Computed values

Task: estimate the DFT-r2SCAN result for off-center N on Au's site in gold (Au) (Fm-3m, No. 225) (remark: not checked against measurements).
Answer: formation energy relative to that of N's most stable site 0.38 eV

Q: What does DFT-r2SCAN give for an O atom (bonded to 2 In and 2 Ga; 3.97 Å from the defect) at an O vacancy (charge +2; the missing O was bonded to 3 In; nearest metals In at 2.3 Å, In at 2.5 Å, In at 2.7 Å, In at 3.2 Å and Ga at 3.5 Å) in a-InGaZnO4 (cooling rate 270 K/ps) (remark: not checked against measurements; a learned potential made the glass; without the cell's charged background, about 0.2 eV higher per unit of positive charge; with the core hole its sign may differ)?
A: The initial-state O 1s binding-energy shift (relative to its element's mean in the defect-free film) is 0.10 eV and the initial-state O 1s binding-energy shift (relative to the same atom without the defect) is -0.26 eV.

Task: estimate the DFT-HSE06 result for N on O's site next to a vacancy of O in Si2N2O (Cmc21) (charge 0, spin 1/2, about Cs symmetry).
Answer: net spin on all the N atoms 0.98 electrons, net spin on all the O atoms 0.01 electrons and net spin on all the Si atoms 0.01 electrons

Task: estimate the harmonic transition-state theory on r2SCAN+rVV10//rev-vdW-DF2 result for the reaction AlCpCl* → AlCl* + (Cp)* on Al-terminated Al3Ta(110) (remark: the same calculation in rev-vdW-DF2 missed its lab check on barriers).
Answer: log10 of the forward rate constant in s⁻¹ (200 °C) 4.4, log10 of the forward rate constant in s⁻¹ (300 °C) 5.9, log10 of the forward rate constant in s⁻¹ (400 °C) 6.9 and log10 of the backward rate constant in s⁻¹ (300 °C, per site at unit coverages) 10.9

Task: estimate the HSE06-D3(BJ)//r2SCAN+rVV10 result for the reaction O-H* + Mo(NtBu)2(NMe2)2 → O-Mo(NtBu)2(NMe2)* + HNMe2 (Mo(NtBu)2(NMe2)2 = bis(tert-butylimido)bis(dimethylamido)molybdenum) at a full inhibitor layer of trimethoxy(propyl)silane (bound by Si(nPr)(OMe)3 + H* → SiC5H13O2* + CH4O; 2.8 per nm²), less one molecule per cell, on amorphous SiO2 surface bearing 4.1 OH groups per nm² (1.45 nm² cell) (remark: not checked against measurements; one patch of a glass that a learned potential made; the slab has a lower form).
Answer: transition-state energy (relative to the separated reactants) -0.13 eV, activation barrier (from the adsorbed state) 0.87 eV, reaction energy (from the separated reactants to the adsorbed products) -0.75 eV and reaction energy (from the separated reactants to the separated products) 0.18 eV

Q: What does r2SCAN-D4//ωB97X-D3(BJ) give for the gas-phase dissociation NbOCl → NbCl + O (remark: not checked against measurements)?
A: The bond dissociation energy at 0 K is 7.54 eV.

Q: What does DFT-HSE06 give for nickel ad-atom on a free-standing GaS sheet one layer thick (remark: such sites, shapes and spins missed their lab check)?
A: The net spin moment (charge +2) is 2 μB, the distance from the Ni atom to its nearest neighbour, S (charge +2) is 2.29 Å, the height of the Ni atom above the sheet's outer atomic plane (charge +2) is 1.15 Å, the Bader charge of the Ni atom (charge +2) is 0.95 e, the net spin moment (charge +1) is 1 μB and the distance from the Ni atom to its nearest neighbour, S (charge +1) is 2.33 Å.

Task: estimate the rev-vdW-DF2 result for the 1,3-c-C6H8 adsorbate on Ru(10-11) (chd: 1,3-cyclohexadiene) (remark: this method missed its lab check on binding energies; some starts fell apart, so it may be short-lived).
Answer: harmonic free energy of adsorption at 10 Pa (200 °C) -1.39 eV, harmonic free energy of adsorption at 10 Pa (300 °C) -1.10 eV and harmonic free energy of adsorption at 10 Pa (400 °C) -0.81 eV

Task: estimate the ωB97X-D3(BJ) result for gaseous SnCl2(AsH3)⁺ (doublet, cation of: (arsine)dichlorotin).
Answer: Sn-Cl distance (center to ligand) 2.284 Å, Sn-As distance 2.680 Å, As-Sn-Cl angle 98 degrees and Cl-Sn-Cl angle 112 degrees

Q: What does r2SCAN+rVV10 give for InMe3 adsorbed on fluorinated anatase TiO2(101), with 5.2 terminal F and 5.2 bridging F per nm² (coverage 0.86 per nm², reacted: split into InCH3 (on F and O) and C2H6 (unbound), 2 In-C bonds opened and 1 C-C bond formed) (remark: not checked against measurements; electrons probably enter the slab's conduction band, so it's sensitive to the cell and method; other products may be lower)?
A: The reactive adsorption energy from the gas (negative if exothermic) is -2.65 eV.

Q: What does PBEsol ΔSCF on r2SCAN geometries give for a Cl_O-F_i pair in monoclinic zirconia (P21/c, No. 14) (charge +2, on the O site with 3 Zr at 2.05 to 2.16 Å, atom: Zr with 6 O at 2.04 to 2.38 Å, 1 F at 2.38 Å and 1 Cl at 2.47 Å, 2.4 Å from the defect) (remark: such values missed their lab check, which had only other elements)?
A: The core-level Zr 3d binding-energy shift (relative to the perfect crystal) is 0.62 eV.

Q: What does r2SCAN ΔSCF on r2SCAN+rVV10 geometries give for a surface Co atom (bonded to 9 Co, and to F of the adsorbate; 0.1 Å above the adsorbate-free surface's top heavy atom; one of 4 alike) beside reacted XeF2 (split into Xe (with no bond to the surface) and 2 × F (on Co)) on bare Co(0001) (coverage 1.19 per nm²) (remark: its lab check passed, but had no case like this; its calibration, in a metal, may not carry over; other products may be lower; about the mean of a spin-split line)?
A: The core-level Co 2p3/2 binding energy (from the Fermi level, calibrated to one measured line) is 778.31 eV.